First-principles data

Compound & Symmetry & System & Functional & Result & lab value \\
\hline
rock-salt LaS & Fm-3m, #225 & (001) plane strained biaxially by -2% & r²SCAN & resistivity at 300 K 16.0 μΩ cm & unstrained LaS (NaCl type, Fm-3m): resistivity 30 μΩ cm \\
Al₂BP₃ & P3m1, #156 & - & PBEsol & volume 17.4 Å³ per atom & - \\